Lu2Ru3Zn3 (R-3m) | DFT-r2SCAN | heat of formation: -0.20 eV per atom
Hf3InC (Pm-3m, No. 221) | DFT-r2SCAN | heat of formation: -0.55 eV per atom
KTl3CuCl5 (Amm2, No. 38) | r2SCAN+rVV10 | heat of formation: -1.29 eV per atom
Li3Lu3SnGe2 (P-62m, No. 189) | DFT-r2SCAN | heat of formation: -0.74 eV per atom
K3W4O12 (P4/mmm, No. 123) | DFT-r2SCAN | heat of formation: -2.34 eV per atom
FeCl3 (C2/m, No. 12) | r2SCAN+rVV10 | heat of formation: -1.11 eV per atom [observed: FeCl3 (R-3): formation enthalpy -96.4 kcal/mol (291 K)]
VIrSi (Pnma, No. 62), no spin | DFT-r2SCAN | heat of formation: -0.71 eV per atom
CdAuF7 (P-1) | DFT-r2SCAN | heat of formation: -1.51 eV per atom